DFT results

second transition state in the aqueous cleavage of the Si-O bond of Si(OH)2F-OSiH3 (a cluster model of SiO2) by H2O2 (keeping its O-O bond), 3 further explicit waters, etchant at 1 mol/L, associative path; at this point: H transfer | ωB97M-V/SMD//B3LYP-D4 | Wiberg index of the scissile Si–O bond to the leaving group 0.43 | q_IAO(central Si) 1.91 e | IAO charge q(O) of the leaving atom -0.92 e